Computed values

Task: estimate the PBEsol ΔSCF on r2SCAN+rVV10 geometries result for a surface Zn atom (bonded to 4 O; 1.2 Å below the adsorbate-free surface's top heavy atom; one of 2 alike) beside the adsorbed product of the step O-H* + In(acac)3 → O-In(acac)2* + Hacac on hydroxyl-terminated wurtzite ZnO(0001) with bridging OH at a surface density of 5.6 nm⁻² (coverage = 0.92/nm2) (remark: its lab check passed, but had no case like this; the slab has an unscreened polarization field; the slab's own field lowers the top's lines by roughly 0.2 eV against the substrate's; its calibration, in a metal, may not carry over; the product may have lower forms).
Answer: core-level Zn 2p3/2 binding energy (from the vacuum level of the adsorbate-free surface, calibrated to one measured line) 1024.30 eV